Computed values

amorphous 2:3:1 indium-gallium-zinc oxide, In atom (bonded to 5 O; 3.81 Å from the defect) at interstitial H (charge +1; as a hydroxyl; nearest metals Ga at 2.3 Å, Zn at 2.5 Å, In at 2.6 Å, Ga at 3.0 Å and In at 3.2 Å); LAK on r²SCAN geometries (remark: such values missed their lab check, which had only other elements; a learned potential made the glass); ¹¹⁵In NQCC (C_Q) 297 MHz
insertion reaction SiH3N(CH3)2 + SiHCl → CH3N(CH3)SiH2SiH2Cl in the gas phase; r²SCAN-D4//ωB97X-D3(BJ); molar reaction enthalpy ΔrH at T = 298 K -203.8 kJ mol⁻¹
β-Si3N4(0001) surface with 6.0 NH2/nm² and 6.0 NH/nm², reaction Ta-N-H* + Si2Cl6 → Ta-N-Si(SiCl3)Cl2* + HCl (next cycle's ligand exchange; following N-H* + TaCl5 → N-TaCl4* + HCl and then N-TaCl4* + NH3 → N-TaCl3(NH2)* + HCl and then N-TaCl3(NH2)* + NH3 → N-TaCl2(NH2)2* + HCl and then N-TaCl2(NH2)2* + NH3 → N-TaCl(NH2)3* + HCl and then N-TaCl(NH2)3* + NH3 → N-Ta(NH2)4* + HCl; the grafted Ta is bonded to one NH of the surface; SiCl3 = trichlorosilyl), simulation cell of area 1.50 nm²; transition-state theory on RPBE//r²SCAN+rVV10 (remark: r2SCAN+rVV10 missed its lab check on barriers; a higher saddle may lie on the way); decadic logarithm of the rate of passage over the barrier (s⁻¹ per empty site) starting from gas at 1 Torr and 300 °C -8.2; decadic logarithm of the rate of passage over the barrier (s⁻¹ per empty site) starting from gas at 1 Torr and 400 °C -7.1
a-InZnO (In:Zn = 2:1), In atom (bonded to 6 O; to 5 O without the defect; 2.61 Å from the defect) at interstitial H (charge +1; as a hydroxyl; nearest metals In at 2.6 Å, In at 2.7 Å, In at 3.0 Å, In at 3.1 Å and In at 3.1 Å); LAK on r²SCAN geometries (remark: such values missed their lab check, which had only other elements; a learned potential made the glass; includes a lasting rearrangement of the glass); ¹¹⁵In NQCC (C_Q) 256 MHz
6-layer stack of BN in Ab Bc Ca Bc Ca Bc stacking, site order: bottom to top, uppercase = anion; HSE06 on r²SCAN+rVV10 geometries (remark: not checked against measurements); fraction of the CBM state localized on layer 5 from the bottom 11 %; fraction of the CBM state localized on layer 6 from the bottom 1 %
zincblende zinc selenide (F-43m, no. 216), Mo substitutional on Zn, growth conditions chosen to minimise the dopant's formation energy, chemical potentials of 0 eV (Mo) and -0.58 eV (Zn) referenced to the elements; r²SCAN with HSE06 band edges (remark: not checked against measurements); defect formation energy ΔHD,q (q = +2, EF = EV) 0.32 eV; defect formation energy ΔHD,q (q = +1, EF = EV) 1.23 eV; defect formation energy ΔHD,q (q = -1, EF = EV) 6.00 eV
oxygen vacancy in amorphous In–Ga–Zn–O (In:Ga:Zn = 4:1:1), electron chemical potential at the CBM, ½O2 as the reservoir; HISS (remark: a learned potential made the glass; not checked against measurements); σ(E_f) at the most stable site across samples, q = +2 0.43 eV
a-GaZnO (Ga:Zn = 1:5), O atom (bonded to 4 Zn at 1.89 to 2.18 Å), defect-free, melt-quenched sample 4; HSE06 on r²SCAN geometries (remark: such values missed their lab check; a learned potential made the glass); ¹⁷O QCC (C_Q) 2.51 MHz